When MgCd2Zn2O5 (space group R3m) is calculated with DFT-PBEsol, the formation energy is -1.48 eV per atom.
When monoclinic BeCu2GeSe2S2 (space group C2) is calculated with DFT-r2SCAN, the formation energy is -0.52 eV per atom.
When trigonal CdGe2SeTe2 (space group P3m1) is calculated with rVV10, the formation energy is -0.21 eV per atom.
When trigonal RbNaAg2Se2 (space group P-3m1) is calculated with DFT-HSE06, the formation energy is -0.76 eV per atom.